Simulation summary

DFT (PBEsol) gives PtCs2I2Br2 [Pmm2] a mean electronic relative permittivity of 3.232 and a long-wavelength refractive index (mean over directions) of 1.798.
r2SCAN+D3(BJ) gives Lu4Ca3O9 [R3] a mean electronic relative permittivity of 3.721 and a long-wavelength refractive index (mean over directions) of 1.929.
DFT (PBEsol) gives TlNaCl4 [I41/a] a mean electronic relative permittivity of 3.635 and a long-wavelength refractive index (mean over directions) of 1.907.
DFT (PBEsol) predicts that ordered CsNa0.5Li0.5Te0.25Se0.75 [Fmm2] has a mean electronic relative permittivity of 4.438 and a long-wavelength refractive index (mean over directions) of 2.107.